LAK on r2SCAN geometries run on amorphous In-Ga-Zn oxide (In:Ga:Zn = 3:1:1), O atom (bonded to 3 In and 1 Ga; 3.80 Å from the defect) at interstitial H (charge +1; as a hydroxyl; nearest metals In at 2.4 Å, Zn at 2.6 Å, In at 2.6 Å, In at 2.9 Å and Ga at 3.0 Å) (remark: such values missed their lab check; a learned potential made the glass) finished: ¹⁷O quadrupolar coupling constant C_Q = -2.50 MHz
r2SCAN with semicore states run on amorphous In-Ga-O with In:Ga = 2:1, O atom (bonded to 3 In at 2.06 to 2.11 Å), non-defective cell, melt-quench realization 4 (remark: such values missed their lab check; a learned potential made the glass) finished: ¹⁷O quadrupolar coupling constant C_Q = 2.11 MHz
DFT-r2SCAN run on amorphous In-Zn-O with In:Zn = 2:1, O atom (bonded to 3 In and 1 Zn; 2.87 Å from the defect) at an O vacancy holding one H (charge +1; as H on metal; the missing O was bonded to 3 In and 1 Zn; nearest metals In at 2.3 Å, In at 2.4 Å, In at 2.4 Å, Zn at 2.7 Å and In at 2.9 Å) (remark: such values missed their lab check; a learned potential made the glass; the structure isn't a minimum in HSE06; includes a lasting rearrangement of the glass) finished: ¹⁷O quadrupolar coupling constant C_Q = -3.16 MHz, EFG asymmetry parameter η = 0.83
HSE06 on r2SCAN geometries run on amorphous Ga-Zn-O with Ga:Zn = 1:5, O atom (bonded to 1 Ga and 3 Zn; 3.62 Å from the defect) at an O vacancy with one H 2.3 Å away (charge -1; as H on metal; the missing O was bonded to 2 Ga and 1 Zn; the metals nearest to the vacant site are Ga at 1.6 Å, Ga at 1.8 Å, Zn at 2.5 Å, Zn at 2.9 Å and Zn at 3.3 Å) (remark: such values missed their lab check; a learned potential made the glass; metals trap two of the electrons, and in HSE06 such forms are almost never as stable as charge +1) finished: ¹⁷O quadrupolar coupling constant C_Q = -1.33 MHz
HSE06 on r2SCAN geometries run on amorphous In-Ga-Zn-O (In:Ga:Zn = 1:4:1), O atom (bonded to 1 In and 3 Ga; 3.20 Å from the defect) at interstitial H (charge -1; as a hydroxyl; nearest metals Ga at 2.4 Å, Ga at 2.7 Å, In at 2.8 Å, In at 3.0 Å and Ga at 3.1 Å) (remark: such values missed their lab check; a learned potential made the glass; metals trap two of the electrons, and in HSE06 such forms are almost never as stable as charge +1) finished: ¹⁷O quadrupolar coupling constant C_Q = 2.73 MHz
LAK on r2SCAN geometries run on a-InGaZnO4 cooled at a rate of 3 × 10¹² K/s, O atom (bonded to 1 In, 1 Ga and 1 Zn; 3.17 Å from the defect) at an O vacancy holding two H (charge 0; as two H on metals; the missing O was bonded to 2 In and 2 Zn; nearest metals In at 2.0 Å, Zn at 2.0 Å, Zn at 2.2 Å, In at 2.7 Å and Ga at 3.3 Å) (remark: such values missed their lab check; a learned potential made the glass) finished: ¹⁷O quadrupolar coupling constant C_Q = 4.84 MHz
DFT-r2SCAN run on amorphous In-Ga-Zn-O (In:Ga:Zn = 4:1:1), O atom (bonded to 3 In and 1 Zn; 2.73 Å from the defect) at an O vacancy holding two H (charge +2; as one H on metal and a hydroxyl; the missing O was bonded to 3 In; nearest metals In at 2.1 Å, In at 2.1 Å, In at 2.2 Å, In at 3.0 Å and In at 3.5 Å) (remark: such values missed their lab check; a learned potential made the glass; the structure isn't a minimum in HSE06) finished: ¹⁷O quadrupolar coupling constant C_Q = -1.58 MHz, EFG asymmetry parameter η = 0.11
r2SCAN with semicore states run on amorphous In-Ga-Zn oxide (In:Ga:Zn = 5:1:3), O atom (bonded to 2 In and 2 Zn at 1.97 to 2.09 Å), defect-free, quenched sample 5 (remark: such values missed their lab check; a learned potential made the glass; the sign means little, as η is near 1) finished: ¹⁷O quadrupolar coupling constant C_Q = 2.38 MHz
LAK on r2SCAN geometries run on amorphous In-Ga-Zn-O (In:Ga:Zn = 1:2:1), O atom (neighbours In at 2.12 Å (which has 5 O), In at 2.18 Å (5 O), In at 2.19 Å (5 O), In at 2.23 Å (6 O); 2.71 Å from the defect) at an O vacancy (charge +2; the missing O was bonded to 2 In, 1 Ga and 1 Zn; nearest metals In at 2.3 Å, In at 2.5 Å, Ga at 2.5 Å, Zn at 2.5 Å and In at 3.3 Å) (remark: such values missed their lab check; a learned potential made the glass) finished: ¹⁷O quadrupolar coupling constant C_Q = -1.36 MHz, EFG asymmetry parameter η = 0.36
LAK on r2SCAN geometries run on amorphous In-Ga-Zn-O (In:Ga:Zn = 3:2:1), O atom (bonded to 1 In, 1 Ga and 1 Zn; 3.15 Å from the defect) at an O vacancy with one H 2.9 Å away (charge -1; as H on metal; the missing O was bonded to 1 In, 1 Ga and 2 Zn; the metals nearest to the vacant site are Ga at 1.7 Å, In at 1.9 Å, Zn at 2.2 Å, Zn at 2.3 Å and In at 3.6 Å) (remark: such values missed their lab check; a learned potential made the glass; it may ionize in a larger cell; metals trap two of the electrons, and in HSE06 such forms are almost never as stable as charge +1) finished: ¹⁷O quadrupolar coupling constant C_Q = 4.39 MHz
DFT-r2SCAN run on amorphous In-Ga-Zn-O (In:Ga:Zn = 2:3:1), O atom (bonded to 2 In, 1 Ga and 1 Zn; 3.45 Å from the defect) at an O vacancy holding one H (charge +1; as H on metal; the missing O was bonded to 2 In and 2 Ga; nearest metals In at 2.1 Å, Ga at 2.2 Å, Ga at 2.4 Å, In at 2.5 Å and Zn at 2.9 Å) (remark: such values missed their lab check; a learned potential made the glass) finished: ¹⁷O quadrupolar coupling constant C_Q = -2.26 MHz, EFG asymmetry parameter η = 0.80
LAK on r2SCAN geometries run on amorphous In-Ga-Zn-O (In:Ga:Zn = 2:1:3), O atom (bonded to 1 In, 1 Ga and 1 Zn at 1.89 to 2.12 Å), non-defective cell, melt-quench realization 7 (remark: such values missed their lab check; a learned potential made the glass) finished: ¹⁷O quadrupolar coupling constant C_Q = 5.36 MHz